Task: estimate the r2SCAN+rVV10 shifted to the HSE06 gap result for Rb2PbBr4 (Pbam).
Answer: long-wavelength index of refraction 1.85, optical dielectric constant 3.41, index of refraction at 589 nm 1.91, birefringence Δn at long wavelengths 0.039, birefringence Δn at 589 nm 0.048 and reciprocal dispersive power 20

Q: What does r²SCAN give for Zn6Pd6Y (Immm)?
A: The optical reflectivity R at 450 nm is 54 %, the optical reflectivity R at 550 nm is 56 %, the optical reflectivity R at 633 nm is 63 % and the optical reflectivity R at 650 nm is 65 %.

Q: What does r²SCAN give for CuLaP2 (Fmm2)?
A: The mean interband ε″ (800–2500 nm) is 8.7.

Q: What does HSE give for Mg3LaCs2F12 (R-3m)?
A: The computed energy gap for one spin direction is 9.53 eV.

Task: estimate the r²SCAN result for the Mössbauer signal from 193Ir nuclei in Pt4Ir (R-3m).
Answer: isomeric shift of iridium referred to Ir metal -0.33 mm/s

Task: estimate the r2SCAN with spin–orbit coupling result for V2Fe2Co2GeSi (P-4m2).
Answer: MAE/V -0.0040 MJ/m³, MAE -0.0006 meV per magnetic atom and spin part of the magnetisation 0.51 T

Q: What does r2SCAN+U give for RhCrSbO6 (P42nm)?
A: The Cr-projected spin moment magnitude from a calculation with spin-orbit coupling is 2.30 μ_B, the Rh-projected spin moment magnitude from a calculation with spin-orbit coupling is 0.39 μ_B and the net spin moment with SOC is 2.00 μB per formula unit.

Q: What does r2SCAN shifted to the HSE06 gap with spin–orbit coupling give for bismuth diselenide (C2/m)?
A: The long-wavelength index of refraction is 4.12, the optical dielectric constant is 17.0, the index of refraction at 589 nm is 4.60, the birefringence Δn at long wavelengths is 0.808, the birefringence Δn at 589 nm is 1.935 and the E_onset (direct absorption, α = 1/μm) is 0.95 eV.